Computed values

tetragonal Ga₂Co₂La₃N₃ in #139
functional: DFT-r2SCAN
Ga 4s orbital occupancy per atom: 1.1
normalized first moment of the occupied Ga 4s projected density of states about EF: -6.91 eV
Ga 4p orbital occupancy per atom: 2.2
normalized first moment of the occupied Ga 4p projected density of states about EF: -3.44 eV
N 2p orbital occupancy per atom: 4.0
normalized first moment of the occupied N 2p projected density of states about EF: -2.96 eV

Gd3IO8 in Cmcm
functional: DFT-r2SCAN
Gd 5d orbital occupancy per atom: 1.1
VBM-referenced center of mass of the occupied Gd 5d partial DOS: -2.42 eV
Gd 4f orbital occupancy per atom: 7.1
VBM-referenced center of mass of the occupied Gd 4f partial DOS: -2.35 eV
I 5p orbital occupancy per atom: 1.4
VBM-referenced center of mass of the occupied I 5p partial DOS: -6.27 eV